DFT results

harmonic transition-state theory on r²SCAN+rVV10//rev-vdW-DF2 run on the reaction Sc(acac)* → Sc* + acac* on Sc/Si-terminated ScSi(010) (axes c < a < b), acac: acetylacetonate (remark: the same calculation in rev-vdW-DF2 missed its lab check on barriers; the program warned about an electronic state) finished: log10(k_f/s⁻¹) at 200 °C = -14.1, log10(k_f/s⁻¹) at 300 °C = -9.2, log10(k_f/s⁻¹) at 400 °C = -5.7, log10 of the reverse rate coefficient in s⁻¹ per surface site at 300 °C, for unit coverages of the reacting species = 11.6
harmonic transition-state theory on RPBE//rev-vdW-DF2 run on dissociation of adsorbed CH₃NH₂ into adsorbed CH₃ and NH₂ on the Si-terminated (112) surface of tetragonal MoSi₂ finished: log10(k_f/s⁻¹) at 200 °C = -4.5, log10(k_f/s⁻¹) at 300 °C = -1.4, log10(k_f/s⁻¹) at 400 °C = 0.7, log10 of the reverse rate coefficient in s⁻¹ per surface site at 300 °C, for unit coverages of the reacting species = -14.2, reactive sticking coefficient at 300 °C (log10) = -12.4